DFT results

- BaMgAgAu (R3m, no. 160): DFT (r2SCAN) mean atomic volume 27.7 Å³ per atom
- C₁₈H₁₀Cl₂N₄O₄ (P1̄, no. 2): r2SCAN+rVV10 calculated min. direct gap 3.53 eV
- Ti₂Co₅GaB₂ (P4/mbm, no. 127): DFT (r2SCAN) mean net atomic charge of Ti from Bader analysis 1.51 e, mean net atomic charge of Co from Bader analysis -0.42 e, mean net atomic charge of Ga from Bader analysis 0.13 e, mean net atomic charge of B from Bader analysis -0.54 e
- HgSnCl₂ (R3̄m, no. 166): r2SCAN+rVV10 energy separation between the two highest valence bands 1.38 eV
- PdAg₈Au₃ (P2/m, no. 10): DFT (r2SCAN) smallest silver–silver separation d_min 2.85 angstrom, smallest gold–gold separation d_min 2.86 angstrom, nearest-neighbour Pd–Ag distance 2.86 angstrom, nearest-neighbour Pd–Au distance 2.89 angstrom
- Zr₂NiGe (P2₁/m, no. 11): DFT (r2SCAN) mean net atomic charge of Zr from Bader analysis 1.48 e, mean net atomic charge of Ni from Bader analysis -1.47 e, mean net atomic charge of Ge from Bader analysis -1.48 e
- OsOF₄ (P2₁/c, no. 14): r2SCAN+rVV10 energy separation between the two highest valence bands 0.00 eV
- Ti₆TaCo₅ (Immm, no. 71): DFT (r2SCAN) mean net atomic charge of Ti from Bader analysis 1.22 e, mean net atomic charge of Ta from Bader analysis -0.84 e, mean net atomic charge of Co from Bader analysis -1.30 e